Calculated properties

bare Cu(111) as against amorphous Al2O3 with 7.2 × 10¹⁴ OH/cm², initial uptake of tetraisopropoxohafnium with no inhibitor, at 10 Pa precursor | transition-state theory on optB88-vdW//r2SCAN+rVV10 (no better than guessing on published processes) (remark: r2SCAN+rVV10 missed its lab check on sticking probabilities; first steps on ideal surfaces, not a film's selectivity; one patch of a glass that a learned potential made; the slab has a lower form; this approach missed its lab check on selectivity; uptake on Al2O3 may be too high; uptake on Cu(111) may be too high) | log10[uptake rate on Cu(111) / uptake rate on Al2O3] at 250 °C -0.1 | log10[uptake rate on Cu(111) / uptake rate on Al2O3] at 350 °C -0.8